crystal  symmetry  system  theory  remark  result
clean (10-10) AlN  -  reaction N2H4(g) → NH2* + NH2* (dissociative adsorption; NH2 goes to the Al atom and NH2 to the N atom) at two top atoms that face each other across a trough (bare Al and bare N), simulation box cross-sectional area: 1.23 nm2  r2SCAN+rVV10  charges from the smooth valence density  summed Bader charge of the atoms from the gas phase at the TS -0.41 e; combined Bader charge of the gas-phase-derived atoms in the adsorbed product state -0.87 e
amorphous phase of In-Ga-Zn-O with 1:2:1 cation stoichiometry  -  Ga atom (bonded to 6 O; to 4 O without the defect; 3.70 Å from the defect) at interstitial H (charge -1; as H on metal; nearest metals Ga at 1.6 Å, Zn at 2.2 Å, Zn at 2.6 Å, Ga at 3.1 Å and Ga at 3.2 Å)  r²SCAN  such values missed their lab check; a learned potential made the glass; usually not the lowest form at this charge; includes a lasting rearrangement of the glass  ⁷¹Ga quadrupole coupling C_Q (eQV_zz/h) -29.7 MHz; asymmetry ηQ of the quadrupole coupling tensor 0.31
cyclo[CH(CH3)CH2CH2CH2CH2] adsorbate on Al-terminated D023-ZrAl3(110)  -  -  RPBE//rev-vdW-DF2  the same calculation in rev-vdW-DF2 missed its lab check  adsorption energy (negative values indicate binding) 0.18 eV; formation energy with CH4(g) and H2(g) as reference states 5.03 eV
wurtzite gallium(III) nitride  P6_3mc  V_{N}–V_{Ga} center, total magnetic moment 2 μB for q = +2 and 1 μB for q = +1  DD-r2SCAN  the carrier moves to other atoms on the way, and a lower barrier may exist; such barriers missed their lab check, and real ones can be far lower  classical barrier for hole capture at charge state +1 (configuration-coordinate diagram) 0.31 eV; activation barrier for capture of a hole at charge +1, Marcus model 0.10 eV
first transition state in the aqueous oxidation of the Ge-Ge bond of Ge(OGeH3)3-GeH3 (a cluster model of germanium under its native oxide) by peracetic acid  -  3 further explicit waters, etchant at 1 mol/L, multistep oxidation; at this point: Ge-O forms and 2 H transfers  ωB97M-V/SMD//B3LYP-D4  a structure keeps a stray imaginary mode; the vibrations don't confirm a saddle  Wiberg index of the scissile Ge–Ge bond to the leaving group 0.90; IAO charge on the central Ge atom 1.29 e; partial charge on the leaving germanium from intrinsic atomic orbital analysis 0.32 e; Wiberg bond index (WBI) for the incipient Ge–O bond 0.13
amorphous Si2N2O surface with 1.7 NH2/nm², 3.4 OH/nm² and 3.4 NH/nm²  -  etch step (*N)(*O)2Si(NH2) + HCl(g) → (*N)(*O)SiCl(NH2) + *OH (HCl breaking the Si-O back bond), Si center, neighbors before reaction O (1.63 Å), O (1.64 Å), N (1.71 Å) and N (1.72 Å), scission of the 1.63 Å bond, 1.18 nm² cell  RPBE//r2SCAN+rVV10  not checked against measurements; a proton is already shared or passed in the adsorbed state; one patch of a glass that a learned potential made; one site of one small amorphous model; the surface is metastable, as it has a lower form  E_ads = E(surface + reactant) − E(surface) − E(reactant) -0.32 eV
amorphous In-Ga-Zn oxide (In:Ga:Zn = 10:1:1)  -  In atom (with a share of the trapped electrons; neighbours O at 2.14, 2.14, 2.17 and 2.20 Å; nearest metal Ga at 2.76 Å; 1.41 Å from the defect) at an O vacancy (charge 0; the missing O was bonded to 2 In, 1 Ga and 1 Zn; nearest metals In at 1.4 Å, Ga at 1.7 Å, In at 2.5 Å, Zn at 2.6 Å and In at 3.5 Å)  r²SCAN  a learned potential made the glass  Δns in the atomic sphere relative to the same atom without the defect 0.10
polar orthorhombic (Pca21) Hf0.5Zr0.5O2 with Sc on 6.25% of the cation sites and H on 3.12% of the anion sites  -  stress-free, one quasi-random Hf15Zr15Sc2O62H2 cell  DFT-LDA  not checked against measurements  mean electronic dielectric constant 5.34
bare Pt(111) surface  -  ordered monolayer of the carboxylic acid C12H24O3 (R-COOH → RCOO* + ½ H2, R = 11-hydroxyundecyl), surface density 4.28 molecules per nm², 2 in each cell  rev-vdW-DF2  -  no. of gauche bonds in tails 0 per cell; number of adsorbate–surface bonds averaged over the molecules 2 per molecule; average length of the bonds between the molecule's oxygen and surface platinum 2.12 Å
CH3 adsorbed on Si-terminated tetragonal MoSi2(112) precovered with 3.6 (Cp) per nm²  -  slab area 1.65 × 10⁻¹⁴ cm² per cell  optB88-vdW//rev-vdW-DF2  the same calculation in rev-vdW-DF2 missed its lab check on clean surfaces; the search may have missed a lower arrangement of the layer; the clean surface's cell may differ in width  adsorption energy relative to that on the clean surface (positive = destabilized) 0.50 eV
post-reactive complex for IrCl3 + SiH2Cl2 → Ir(SiHCl2)Cl2 + HCl (silylation, gas phase)  -  triplet electronic state  ωB97X-D3(BJ)  -  entropy minus the summed entropies of the isolated reactants, all at 1 bar and 298 K -152.8 J/(mol K); Hirshfeld charge of the first reactant fragment -0.12 e; spin density summed over the first reactant's atoms 2.00
aqueous oxidation of the Si-H bond of SiH3-H by peracetic acid with HF  -  one-step oxidation mechanism, with 3 additional explicit waters, etchant as a preformed complex at 1 M  r2SCAN-D4/SMD//B3LYP-D4  this method missed its lab check  ΔG(separated reactants → reactant complex) at 25 °C 22.3 kJ mol⁻¹; Gibbs free energy of activation relative to the separated reactants at 25 °C (Si–O and H–O forming, Si–H and O–O breaking, 4 H transferred) 84.9 kJ mol⁻¹; G(product complex) − G(separated reactants) at 25 °C -395.3 kJ mol⁻¹
orthorhombic NiSi (nickel monosilicide)  Pnma  MnP prototype, b < a < c setting, negative hydrostatic pressure  RPBE  not well converged with the k-mesh, so an early peak may not be real; past the first instability in r2SCAN  stress under hydrostatic tension at 8% mean linear strain 20.6 GPa; stress under hydrostatic tension at 10% mean linear strain 21.9 GPa; stress under hydrostatic tension at 11% mean linear strain 22.2 GPa; stress under hydrostatic tension at 12% mean linear strain 22.0 GPa; stress under hydrostatic tension at 12.5% mean linear strain 21.7 GPa; stress under hydrostatic tension at 13% mean linear strain 21.0 GPa
elementary step CH3CHCH2* → CH3CCH2* + H* at the Si/Ti-terminated (0001) surface of Ti5Si3  -  -  RPBE//rev-vdW-DF2  the program warned about an electronic state  ETS − EIS, with the adsorbed reactant as initial state 0.90 eV; ETS − E(gas-phase reactant) 0.04 eV
amorphous In-Zn oxide (In:Zn = 2:1)  -  O atom (bonded to 3 In and 1 Zn; 3.54 Å from the defect) at an O vacancy (charge +2; the missing O was bonded to 3 In; nearest metals In at 2.0 Å, In at 2.0 Å, In at 2.2 Å, In at 3.4 Å and In at 3.4 Å)  r²SCAN  not checked against measurements; a learned potential made the glass; without the cell's charged background, about 0.2 eV higher per unit of positive charge; with the core hole its sign may differ  O 1s BE shift (initial state only) vs. mean O BE of the defect-free film -0.35 eV; defect-induced initial-state shift in the O 1s binding energy of the same atom -0.38 eV
an extra N atom in amorphous W4N  -  in one cell, at the highest saddle of the easiest endless path, with nearby atoms W 1.91, W 1.96, W 2.03, W 2.17 Å away, without zero-point energy  r²SCAN  not checked against measurements; the glass itself settled at a site, which makes this unsure; the glass itself settled at a saddle, which makes this unsure; exchange with the host's own atoms wasn't searched, and may be easier; for H in metallic glasses such barriers are mostly above the measured ones; a learned potential made the glass  Ea,diff 2.30 eV